At the HSE06 hybrid DFT level, Ru₈GaGe₂ in Immm, #71 shows a DOS within ~0.4 eV of EF of 0.569 states/eV per atom.

According to r2SCAN meta-GGA, VMn₃Pd₁₂ in P4/mmm, #123 has a DOS within ~0.4 eV of EF of 0.820 states/eV per atom, a spin polarization near the Fermi level of 3.01 % and a max. atomic spin moment ms of 4.174 μ_B.

At the r2SCAN meta-GGA level, Sn₃Cd₃S₂Te₄ in Pm, #6 (fixed Sn₃Ge₃S₂Te₄ cell) shows a DOS within ~0.4 eV of EF of 0.168 states/eV per atom.

According to HSE06 hybrid DFT, TaMoCo8Al2 in P3m1 has a DOS within ~0.4 eV of EF of 0.359 states/eV per atom, a spin polarization near the Fermi level of 2.24 % and a max. atomic spin moment ms of 2.125 μ_B.

According to r2SCAN meta-GGA, Ir4SiGe in Pmn21 (+3.6% shear strain between [100] and [001]) has a DOS within ~0.4 eV of EF of 0.480 states/eV per atom, an energy relative to the unstrained structure of 6.126 meV/atom and a shearing stress (τ) of 3.914 GPa.

According to optPBE-vdW, Au₇AgCoSn₃ in Imm2, #44 (remark: doubtful) has a DOS within ~0.4 eV of EF of 0.488 states/eV per atom and a spin polarization near the Fermi level of -36.97 %.

According to HSE06 hybrid DFT, InGaAl₄Sb₂As₄ in C2/m, #12 has a DOS within ~0.4 eV of EF of 0.336 states/eV per atom.

According to rev-vdW-DF2, TaNb₂MoS₈ in Pmm2, #25 (at 0.5 GPa) has a DOS within ~0.4 eV of EF of 0.592 states/eV per atom.

At the MS-PBEl level, SrAuIn in Pnma, #62 (under biaxial strain of +0.75% in the (001) plane) shows a DOS within ~0.4 eV of EF of 0.486 states/eV per atom.

At the HSE06 hybrid DFT level, ZrIrSi in Pnma, #62 shows a DOS within ~0.4 eV of EF of 0.424 states/eV per atom.

At the DFT-LDA level, Au₅Co in Cmmm, #65 (FM spin arrangement) shows a DOS within ~0.4 eV of EF of 0.955 states/eV per atom, a spin polarization near the Fermi level of -69.42 % and a max. atomic spin moment ms of 1.645 μ_B.

According to HSE06+D3(BJ), Sb₃Ga₃N₅As in P3m1, #156 (at 3 GPa) has a DOS within ~0.4 eV of EF of 0.166 states/eV per atom.